Computed values

monoclinic Ba2 Bi4 Mg2 Th1 (space group C2/m, #12) by r2SCAN+rVV10 → effective electron mass in the b direction 0.16 m_0, electron effective mass at 6° from the c axis 0.25 m_0, electron effective mass m* along a direction tilted 6° from the reciprocal axis a* 1.9 m_0
triclinic C$_8$H$_9$N$_3$O$_2$S$_2$ (space group P-1, #2) by r2SCAN+rVV10 → effective electron mass along a direction 9° from [010] 5.7 m_0, electron m* at 18° relative to [101] 14 m_0, electron m* at 11° relative to [10−1] 19 m_0
triclinic C$_{10}$H$_{10}$HgI$_2$N$_4$ (space group P-1, #2) by r2SCAN+rVV10 → electron m* at 3° relative to [011] 2.3 m_0, electron effective mass m* along a direction tilted 6° from the reciprocal axis a* 5.6 m_0
Ca4Ta2O9 (space group P63/m) by DFT (r2SCAN) → conduction-band effective mass parallel to the ab plane 1.6 m_0, m$_e$* along c 9.7 m_0
monoclinic C$_{14}$H$_{14}$O$_3$ (space group P2$_1$, #4) by r2SCAN+rVV10 → effective electron mass in the b direction 3.3 m_0, electron effective mass in a direction tilted 24 degrees from the a axis 42 m_0
monoclinic C$_{13}$H$_{17}$BrO$_5$S (space group P2$_1$, #4) by r2SCAN+rVV10 → effective electron mass in the b direction 3.4 m_0, electron effective mass at 19° from the c axis 33 m_0
rhombohedral F8 I2 Pb5 (space group R3m, #160) by r2SCAN+rVV10 → conduction-band effective mass parallel to the ab plane 1.2 m_0
rhombohedral As1 Co2 Ni1 O6 (space group R3, #146) by r2SCAN+U → conduction-band effective mass parallel to the ab plane 8.5 m_0, m$_e$* along c 26 m_0
In(NO3)3 (space group Cc) by DFT (r2SCAN) → electron effective mass at 5° from the c axis 5.4 m_0, electron effective mass m* along a direction tilted 5° from the reciprocal axis a* 36 m_0
double perovskite La$_2$FeCrO$_6$ (space group P2$_1$/c, #14) by r2SCAN+U → effective electron mass at 3° to the ab-plane normal 2.8 m_0, effective electron mass in the b direction 4.8 m_0, electron effective mass in a direction tilted 3 degrees from the a axis 5.2 m_0
NH4CoPO4·H2O (space group Pmn21) by r2SCAN+U+rVV10 → conduction-band effective mass along a 11 m_0
C9H18N4O5 (space group P21) by r2SCAN+rVV10 → electron effective mass m* along a direction tilted 6° from the reciprocal axis a* 3.0 m_0, electron effective mass at 6° from the c axis 9.9 m_0, effective electron mass in the b direction 28 m_0